tetragonal PdAuAl₂ in P4/mmm; r2SCAN meta-GGA; spectral width of the hyperbolic regime 0.00 eV; average interband ε₂ between 800 and 2500 nm 14